Computed values

Task: estimate the r2SCAN result for Ag5Pd2Ba4 (P2/m, monoclinic).
Answer: mean Bader basin volume V_Bader of Ba 28.5 Å³, mean Bader basin volume V_Bader of Pd 27.3 Å³ and mean Bader basin volume V_Bader of Ag 31.5 Å³

Task: estimate the r2SCAN+U+rVV10 result for CrSbI6 (C2, monoclinic).
Answer: mean Bader basin volume V_Bader of Cr 11.8 Å³, mean Bader basin volume V_Bader of Sb 22.8 Å³ and mean Bader basin volume V_Bader of I 45.1 Å³

Q: What does r2SCAN give for Ti3MnLi4S8 (R-3m, rhombohedral)?
A: The mean Bader basin volume V_Bader of Li is 3.6 Å³, the mean Bader basin volume V_Bader of Mn is 10.5 Å³, the mean Bader basin volume V_Bader of Ti is 9.4 Å³ and the mean Bader basin volume V_Bader of S is 26.3 Å³.

Task: estimate the r2SCAN result for MnV3Zr2 (R-3m, rhombohedral).
Answer: mean Bader basin volume V_Bader of Zr 16.2 Å³, mean Bader basin volume V_Bader of V 16.2 Å³ and mean Bader basin volume V_Bader of Mn 19.0 Å³

Task: estimate the r2SCAN+rVV10 result for Sr8P5F (I-4).
Answer: mean Bader basin volume V_Bader of Sr 20.5 Å³, mean Bader basin volume V_Bader of P 39.7 Å³ and mean Bader basin volume V_Bader of F 21.8 Å³

Task: estimate the r2SCAN result for In4Au2Ba3 (C2/m, monoclinic).
Answer: mean Bader basin volume V_Bader of Ba 28.2 Å³, mean Bader basin volume V_Bader of Au 34.2 Å³ and mean Bader basin volume V_Bader of In 31.9 Å³

Task: estimate the r2SCAN+rVV10 result for C14H22Cd2N6O12 (P-1).
Answer: mean Bader basin volume V_Bader of Cd 14.8 Å³, mean Bader basin volume V_Bader of C 8.6 Å³, mean Bader basin volume V_Bader of O 15.8 Å³, mean Bader basin volume V_Bader of N 10.6 Å³ and mean Bader basin volume V_Bader of H 5.2 Å³

Q: What does r2SCAN+U+rVV10 give for FeCu5Cl12 (P-1, triclinic)?
A: The mean Bader basin volume V_Bader of Cu is 10.8 Å³, the mean Bader basin volume V_Bader of Fe is 10.8 Å³ and the mean Bader basin volume V_Bader of Cl is 26.2 Å³.